Calculated properties

With SevenNet-0 (machine-learned potential), we obtain for Co2Ni3Pt5Cu6 in P1 (P1 order with 41% unlike pairs) an E_form of 0.02 eV atom⁻¹. Calculations on InGeTe₃ in R3̄, rhombohedral with TM (remark: doubtful: it includes the strain energy of another functional's geometry) yield an E_form of -0.22 eV atom⁻¹. With vdW-DF2, we obtain for Ge₅Si₄C₃ in Pm, monoclinic (remark: doubtful: it includes the strain energy of another functional's geometry) an E_form of 0.48 eV atom⁻¹. Calculations on Pt2Au in Fd-3m with r2SCAN+SOC yield an E_form of 0.22 eV atom⁻¹.